We ran DFT-HSE06 on the Ge_Al defect in α-Al₂O₃ [R3̄c] (M_tot = 1 μ_B at q = -2, M_tot = 0 μ_B at q = -3) (remark: one charge is never the lowest (negative U); such values missed their lab check) and found that its 0 K emission peak width (FWHM) for capture of a VBM hole by the -3 charge state is 0.61 eV.